PBEsol run on Fe_3/RuO2(110) (clean surface) (remark: the slab's magnetism may be an artefact; the same calculation in r2SCAN+rVV10 missed its lab check; reactions weren't searched for, so a lower one may exist) finished: energy difference E(surface bonds broken) − E(lowest intact form) = -0.47 eV
r2SCAN+rVV10 run on cluster of 6 rhenium atoms on the bare (001) face of C54 TiSi2 (remark: the thin slab distorts; the surface is metastable, as it has a lower form; this method missed its lab check; reactions weren't searched for, so a lower one may exist) finished: energy difference E(surface bonds broken) − E(lowest intact form) = -3.77 eV
r2SCAN+rVV10 run on Fe_6 cluster on the hydroxylated (-111) surface of monoclinic HfO2 with 2.3 nm⁻² terminal OH and 2.3 nm⁻² bridging OH (remark: this method missed its lab check; reactions weren't searched for, so a lower one may exist) finished: energy difference E(surface bonds broken) − E(lowest intact form) = -0.53 eV
r2SCAN+rVV10 run on W_5/IrO2(110) (clean surface) (remark: the thin slab distorts; this method missed its lab check; reactions weren't searched for, so a lower one may exist) finished: energy difference E(surface bonds broken) − E(lowest intact form) = -3.80 eV
r2SCAN+rVV10 run on Co_5 on TiN(111) where O fully occupies the sites of the next N layer and one O in three carries H (remark: an idealized termination; this method missed its lab check; reactions weren't searched for, so a lower one may exist) finished: energy difference E(surface bonds broken) − E(lowest intact form) = -1.54 eV
r2SCAN+rVV10 run on a 6-atom Co cluster on α-cristobalite SiO2(101) with 4.9 single silanols per nm² (remark: this method missed its lab check; reactions weren't searched for, so a lower one may exist) finished: energy difference E(surface bonds broken) − E(lowest intact form) = -0.50 eV
r2SCAN+rVV10 run on Pt 6-mer on Si(111) with a complete CH3 termination of one CH3 on every top Si atom (remark: this method missed its lab check; reactions weren't searched for, so a lower one may exist) finished: energy difference E(surface bonds broken) − E(lowest intact form) = -7.73 eV